{"compound": "SnSi4C7", "space_group": "Amm2, no. 38", "system": "at the lattice parameters of GeSi4C7", "method": "r2SCAN+rVV10", "DOS within ~0.4 eV of E_F [states/eV per atom]": 0.171}
{"compound": "Zr4VCrN6 (zirconium vanadium chromium nitride)", "space_group": "C2/m, no. 12", "method": "MACE-MPA-0 (machine-learned potential)", "formation enthalpy [eV per atom]": -1.32}
{"compound": "C10H6Br2AgCl4N2", "space_group": "P-1, no. 2", "system": "external pressure of 1 GPa", "method": "HSE06+D3(BJ)", "remark": "doubtful: the cell isn't fully relaxed", "DOS within ~0.4 eV of E_F [states/eV per atom]": 0.112}
{"compound": "Zr-Ir-Co compound Zr2IrCo", "space_group": "P4/mmm, no. 123", "method": "DFT (PBEsol)", "volume [Å^3/atom]": 16.7}